Calculated properties

| Compound | Space group | System | Theory | Result |
|---|---|---|---|---|
| SrMoAsO6 | P312 | (10-10) surface, ending in 2 O over Sr, from the bulk band edges | HSE | conduction band minimum below the vacuum level 2.38 eV |
| LiNbO3-type MgSnO₃ | - | interstitial H | DD-RSH-CAM | ε(+/0) − Ev 5.52 eV; Ec − ε(+/0) 0.04 eV |
| GdAlₓGa₁₋ₓO₃ (x = 0.125) | Pnma | configurationally random alloy | r²SCAN | avg. NN spacing (Al–O) 1.93 angstrom; avg. NN spacing (Ga–O) 1.99 angstrom |
| Co3AsO8 | C2/m | (001) surface, ending in half a plane of As over 3 O, from the bulk band edges | r2SCAN+U | valence band maximum below the vacuum level 6.87 eV |